Simulation summary

bismuth telluride (R3m), 2D sheet, 2 layers by r2SCAN+D3(BJ) => reciprocal of the direction-averaged inverse hole effective mass 0.557 m_e
HgZn3STe3 (Amm2) by r2SCAN+rVV10 => reciprocal of the direction-averaged inverse hole effective mass 0.171 m_e
MgCd₃Te₄ (P4̄3m) by DFT (PBEsol) => reciprocal of the direction-averaged inverse hole effective mass 0.212 m_e, Hill shear modulus 13.17 GPa, E_VRH 35.60 GPa, c11 50.60 GPa, c12 34.70 GPa, c44 18.46 GPa
ZrTiS₄ (P2/m), 2D sheet, 2 layers by r2SCAN meta-GGA => reciprocal of the direction-averaged inverse hole effective mass 0.221 m_e
CoSeBr (C2/m), 2D sheet, 3 layers by rVV10 => reciprocal of the direction-averaged inverse hole effective mass 2.175 m_e
Mg₂CdZn₂S₅ (I4̄m2) by r2SCAN+D3(BJ)-ATM => reciprocal of the direction-averaged inverse hole effective mass 0.593 m_e
NbVO₅ (Pmn2₁) by SOGGA => reciprocal of the direction-averaged inverse hole effective mass 2.239 m_e
CuSbSTe (C2/m) by r2SCAN+D3(BJ) (remark: doubtful) => reciprocal of the direction-averaged inverse hole effective mass 0.241 m_e
CdZn₂STe₂ (Imm2) by r2SCAN meta-GGA => reciprocal of the direction-averaged inverse hole effective mass 0.264 m_e
Na3LiO4 (Cm) by TASK (remark: doubtful) => reciprocal of the direction-averaged inverse hole effective mass 5.802 m_e
RbKN₆ (I422) by DFT (PBEsol) => reciprocal of the direction-averaged inverse hole effective mass 1.624 m_e, Hill shear modulus 11.18 GPa, E_VRH 28.53 GPa, maximum phonon frequency at Γ (simulation cell) 2166 cm^-1, mixing enthalpy with respect to I4/mcm KN₃ and I4/mcm RbN₃ 3.958 meV atom⁻¹, Hill-averaged Poisson ratio 0.276
bismuth niobate (C2/c) by r2SCAN meta-GGA => reciprocal of the direction-averaged inverse hole effective mass 0.753 m_e
CaZn3Ta4N4O8 (P-42m) by mBJ => reciprocal of the direction-averaged inverse hole effective mass 0.500 m_e
Ca₂Hf₃O₈ (C2/m) by N12 (remark: doubtful) => reciprocal of the direction-averaged inverse hole effective mass 2.121 m_e
Mg8Ta3NbO18 (P3) by r2SCAN meta-GGA (remark: doubtful) => reciprocal of the direction-averaged inverse hole effective mass 1.386 m_e
In₂Po₅ (C2/m), 2D sheet, 2 layers by DFT-LDA => reciprocal of the direction-averaged inverse hole effective mass 0.373 m_e
Be₂Zn₃SSe₄ (I4̄m2) by r2SCAN meta-GGA => reciprocal of the direction-averaged inverse hole effective mass 0.391 m_e
HgZn₄SeTe₄ (R3m) by TM (remark: doubtful: the gap is so narrow that the bands may be inverted) => reciprocal of the direction-averaged inverse hole effective mass 0.135 m_e
LuScS₂Br₂ (Pmm2), 2D sheet, 2 layers by r2SCAN meta-GGA => reciprocal of the direction-averaged inverse hole effective mass 0.473 m_e
HfP₂O₆F₂ (P3̄m1) by DFT-LDA (remark: doubtful) => reciprocal of the direction-averaged inverse hole effective mass 2.160 m_e
gold(III) phosphate (C2/c) by r2SCAN+D3(BJ) (remark: doubtful) => reciprocal of the direction-averaged inverse hole effective mass 2.408 m_e
CsRbPdH4 (I-4m2) by r2SCAN meta-GGA (remark: doubtful) => reciprocal of the direction-averaged inverse hole effective mass 6.907 m_e
CaPb₂SnTe₃S (Pm) by r2SCAN meta-GGA => reciprocal of the direction-averaged inverse hole effective mass 0.157 m_e, mixing enthalpy with respect to P2/m CaPb₂SnTe₄ and P2/m CaPb₂SnS₄ 34.83 meV atom⁻¹
Cd₄TeS₂Se (Cm) by OFR2 => reciprocal of the direction-averaged inverse hole effective mass 0.275 m_e, mixing enthalpy with respect to Cm Cd₄S₃Se and Cm Cd₄Te₃Se 19.07 meV atom⁻¹
Ga₂TeSe (Pnma), 2D sheet, 1 layer by rVV10 => reciprocal of the direction-averaged inverse hole effective mass 2.097 m_e
Bi3SbSe4Cl4 (Cm) by r2SCAN+D3(BJ) => reciprocal of the direction-averaged inverse hole effective mass 0.926 m_e, Hill shear modulus 9.73 GPa, E_VRH 24.89 GPa, maximum phonon frequency at Γ (simulation cell) 208.3 cm^-1, mixing enthalpy with respect to P21/m SbSeCl and P21/m BiSeCl -3.844 meV atom⁻¹, Hill-averaged Poisson ratio 0.279
Al₂PAs (I4̄2d) by HLE16 => reciprocal of the direction-averaged inverse hole effective mass 0.356 m_e
Mg₂NiPdO₆ (R3) by TM => reciprocal of the direction-averaged inverse hole effective mass 4.464 m_e, mixing enthalpy with respect to R3̄ MgNiO₃ and R3̄ MgPdO₃ 6.631 meV atom⁻¹
SiBiTe₃ (P3̄1m) by PBEsol+D3 (remark: doubtful: the gap is so narrow that the bands may be inverted) => reciprocal of the direction-averaged inverse hole effective mass 0.119 m_e
CaMgSbI (R3̄m) by rVV10 => reciprocal of the direction-averaged inverse hole effective mass 0.406 m_e, Hill shear modulus 13.75 GPa, E_VRH 34.89 GPa, c11 55.10 GPa, c12 20.18 GPa
ZrOTe (P4/nmm), 2D sheet, 1 layer by r2SCAN+D3(BJ) => reciprocal of the direction-averaged inverse hole effective mass 0.324 m_e
H₈N₂ClF (F4̄3m) by MS2 => reciprocal of the direction-averaged inverse hole effective mass 2.136 m_e